Tb6Ni2Sn (space group Immm) was studied in r2SCAN, where its unscreened plasma energy of the conduction electrons equals 1.79 eV, its lowest bare plasma energy over all polarisations equals 1.57 eV, its lowest bulk plasmon energy equals 13.06 eV, its −ε$_{1}$/ε$_{2}$ at 633 nm equals 0.13, its solar absorptance at zero transmittance equals 43 % and its light transmittance τ$_{v}$ of a 10 nm layer equals 28 %. Hf$_{6}$NS (space group R-3) was studied in r2SCAN, where its number of electrons in occupied 5d states per Hf atom equals 2.9, its Hf 5d-band center vs. E$_{F}$ (occupied states) equals -1.96 eV, its number of electrons in occupied 2p states per N atom equals 4.1, its N 2p-band center vs. E$_{F}$ (occupied states) equals -5.43 eV, its number of electrons in occupied 3p states per S atom equals 4.3 and its S 3p-band center vs. E$_{F}$ (occupied states) equals -6.32 eV. Sr3Mn2O5Cl2 (space group I4/mmm) was studied in r2SCAN+U, where its formation energy from the elements equals -2.67 eV per atom. Within r2SCAN, AgAs$_{2}$La$_{2}$O$_{2}$Pd (space group P-4m2) is found to have a small-sphere absorption in water over the 400–700 nm range of 7.7 μm²/μm³ and a small-sphere absorption in water over the 700–1350 nm range of 16 μm²/μm³. Within r2SCAN, LaMg$_{3}$Ni (space group P2$_{1}$/m) is found to have an average net Bader charge per La atom of 1.05 e, an average net Bader charge per Mg atom of 0.63 e and an average net Bader charge per Ni atom of -2.94 e. DyCu2InO4 (space group P-3m1) was studied in r2SCAN, where its energy spacing of the two uppermost valence bands equals 0.00 eV. Within r2SCAN+rVV10, Y3ZrSb5 (space group P63/mcm) is found to have an Y 4d projected DOS at the Fermi level (states/eV per Y atom) of 0.30, a Zr 4d projected DOS at the Fermi level (states/eV per Zr atom) of 0.48, a Sb 5s projected DOS at the Fermi level (states/eV per Sb atom) of 0.011 and a Sb 5p projected DOS at the Fermi level (states/eV per Sb atom) of 0.39. Fe2NiSi (space group F-43m) was studied in r2SCAN, where its imaginary part of the interband dielectric function at 0.5 eV equals 11, its imaginary part of the interband dielectric function at 0.75 eV equals 3.9, its imaginary part of the interband dielectric function at 1 eV equals 15, its imaginary part of the interband dielectric function at 1.25 eV equals 18, its imaginary part of the interband dielectric function at 1.5 eV equals 20 and its imaginary part of the interband dielectric function at 2 eV equals 19. Within r2SCAN, YPd2Bi (space group Pmmn) is found to have an average net Bader charge per Y atom of 1.71 e, an average net Bader charge per Pd atom of -0.75 e and an average net Bader charge per Bi atom of -0.22 e. Pd$_{2}$ScSr (space group P4/mmm) was studied in r2SCAN, where its lightness (L*) equals 79, its CIE a* equals 1, its CIE 1976 b* coordinate equals 16 and its CIELAB chroma equals 16. V4MoFe3 (space group Pmmm) was studied in r2SCAN, where its elastic stiffness C11 equals 285 GPa, its elastic stiffness C12 equals 72.8 GPa, its elastic stiffness C13 equals 76.5 GPa, its elastic stiffness C22 equals 252 GPa, its elastic stiffness C23 equals 73.7 GPa and its elastic stiffness C33 equals 237 GPa. Cl$_{8}$Ge$_{2}$PuRb (space group P-1) was studied in r2SCAN+rVV10, where its net spin moment equals 0.42 μB per atom.